First-principles data

With DFT-PBE, we obtain for CsCl-type CaTl (Pm-3m) a density of electronic states g(E) within roughly 0.4 eV on either side of the Fermi level of 0.513 states/eV per atom.

Calculations on SnSi6Ge7 (C2) with GFN1-xTB (tight binding) yield a B0 of 76 GPa.